First-principles data

Within r2SCAN+rVV10, the reaction Si-C + H2S → Si-SH + H-C of one molecule with one Si-C bond in amorphous Si₄₀O₄₀N₁₈C₁₀H₁₄ cell representing SiOCN with 11 at.% H (at one 2.03 Å bond picked for a low transition state, with the attacked Si bonded to 1 O, 1 N and 2 C, and the leaving C to 4 Si at angles of 99°, 115° and 116° to the bond, with the molecule beside it, before it reacts) (remark: the glass is a bond-switching model) is found to have an atoms-in-molecules (AIM) charge on the Si undergoing attack of 2.93 e, a Bader charge on the leaving C atom of -2.69 e, a net atomic charge of the molecule's S from Bader analysis of -0.03 e and an atoms-in-molecules (AIM) net charge of the transferred hydrogen of 0.03 e.
The reaction Si-CH3 + HBr → Si-Br + CH4 of one molecule with one Si-CH3 bond in porous organosilicate glass (SiCOH) with a CH3:Si ratio of 2:3 (Si₂₇C₁₈O₄₅H₅₄ model) (at one 1.84 Å bond picked for a low product, with the attacked Si bonded to 3 O and 1 C, and the leaving C to 3 H and 1 Si at angles of 110°, 111° and 111° to the bond, at the transition state) was studied in r2SCAN+rVV10 (remark: the glass is a bond-switching model), where its atoms-in-molecules (AIM) charge on the Si undergoing attack equals 3.17 e, its Bader charge on the leaving C atom equals -0.22 e, its net atomic charge of the molecule's Br from Bader analysis equals -0.74 e and its atoms-in-molecules (AIM) net charge of the transferred hydrogen equals -0.09 e.
The reaction Si-O + NH3 → Si-NH2 + H-O of one molecule with one Si-O bond in La₂Si₂O₇ in the amorphous state (at one 1.62 Å bond picked for a low transition state, with the attacked Si bonded to 4 O, and the leaving O to 1 Si and 2 La at angles of 85° and 125° to the bond, with the molecule beside it, before it reacts) was studied in r2SCAN+rVV10 (remark: a learned potential made the glass; other bonds change too), where its atoms-in-molecules (AIM) charge on the Si undergoing attack equals 3.20 e, its Bader charge on the leaving O atom equals -1.56 e, its net atomic charge of the molecule's N from Bader analysis equals -1.31 e and its atoms-in-molecules (AIM) net charge of the transferred hydrogen equals 0.46 e.
Within r2SCAN+rVV10, the reaction Si-OH + CH3OH → Si-OCH3 + H2O of one molecule with one Si-OH bond in amorphous SiO₂ with one OH group per six Si atoms (Si₃₆O₇₅H₆ model) (at one 1.61 Å bond picked for a low transition state, with the attacked Si bonded to 4 O, and the leaving O to 1 H and 1 Si at an angle of 120° to the bond, at the transition state) (remark: the glass is a bond-switching model) is found to have an atoms-in-molecules (AIM) charge on the Si undergoing attack of 3.26 e, a Bader charge on the leaving O atom of -1.35 e, a net atomic charge of the molecule's O from Bader analysis of -1.35 e and an atoms-in-molecules (AIM) net charge of the transferred hydrogen of 0.65 e.
The reaction Si-CH3 + H2S → Si-SH + CH4 of one molecule with one Si-CH3 bond in organosilicate glass (SiCOH) with CH3/Si = 1/3 (Si₃₀C₁₀O₅₅H₃₀ model) (reacting bond Si–C, d = 1.84 Å, one site picked for a low TS, attacked Si: 3 O, 1 C neighbours, leaving C: 3 H, 1 Si neighbours at 109°, 111°, 112° to the bond, molecule not yet present) was studied in r2SCAN+rVV10 (remark: the glass is a bond-switching model), where its atoms-in-molecules (AIM) charge on the Si undergoing attack equals 3.16 e and its Bader charge on the leaving C atom equals -0.76 e.
Within r2SCAN+rVV10, the reaction Si-O + HCl → Si-Cl + H-O of one molecule with one Si-O bond in densified amorphous SiO2 (at one 1.64 Å bond picked for a low transition state, with the attacked Si bonded to 4 O, and the leaving O to 2 Si at an angle of 133° to the bond, with the molecule beside it, before it reacts) (remark: the glass is a bond-switching model) is found to have an atoms-in-molecules (AIM) charge on the Si undergoing attack of 3.26 e, a Bader charge on the leaving O atom of -1.63 e, a net atomic charge of the molecule's Cl from Bader analysis of -0.36 e and an atoms-in-molecules (AIM) net charge of the transferred hydrogen of 0.36 e.
The reaction Si-H + H2S → Si-SH + H2 of one molecule with one Si-H bond in hydrogenated amorphous silicon-carbon alloy (a-SiC:H) with 42 at.% H (model composition Si₄₀C₄₄H₆₀) (at one 1.49 Å bond picked for a low transition state, with the attacked Si bonded to 1 H and 3 C, and the leaving H to 1 Si, before the molecule comes) was studied in r2SCAN+rVV10 (remark: the glass is a bond-switching model), where its atoms-in-molecules (AIM) charge on the Si undergoing attack equals 2.72 e and its Bader charge on the leaving H atom equals -0.67 e.
The reaction Si-Si + HCl → Si-Cl + H-Si of one molecule with one Si-Si bond in silicon-rich hydrogenated amorphous silicon nitride (SiN:H) with 13% H (modelled as Si52N56H16) (at one 2.28 Å bond picked as typical, with the attacked Si bonded to 2 N and 2 Si, and the leaving Si to 2 N and 2 Si at angles of 86°, 102° and 119° to the bond, before the molecule comes) was studied in r2SCAN+rVV10 (remark: the glass is a bond-switching model), where its atoms-in-molecules (AIM) charge on the Si undergoing attack equals 1.44 e and its Bader charge on the leaving Si atom equals 1.45 e.
The reaction Si-O + NH3 → Si-NH2 + H-O of one molecule with one Si-O bond in TiSi₂O₆ in the amorphous state (at one 1.61 Å bond picked for a low product, with the attacked Si bonded to 4 O, and the leaving O to 1 Si and 1 Ti at an angle of 159° to the bond, with the molecule beside it, before it reacts) was studied in r2SCAN+rVV10 (remark: a learned potential made the glass; other bonds change too), where its atoms-in-molecules (AIM) charge on the Si undergoing attack equals 3.24 e, its Bader charge on the leaving O atom equals -1.38 e, its net atomic charge of the molecule's N from Bader analysis equals -1.46 e and its atoms-in-molecules (AIM) net charge of the transferred hydrogen equals 0.48 e.